Computed values

Crystal; System; Method; Remark; Log10 of the reaction probability per collision from the gas (300 °C, if the layer doesn't block it)
the reaction O2* → 2 O* on Ru(0001) precovered with 5.9 CH3 per nm²; 1.02 nm² cell; harmonic transition-state theory on r²SCAN+rVV10//rev-vdW-DF2; "the same calculation in rev-vdW-DF2 missed its lab check on clean surfaces' barriers; any barrier to entering the layer is left out"; 0.0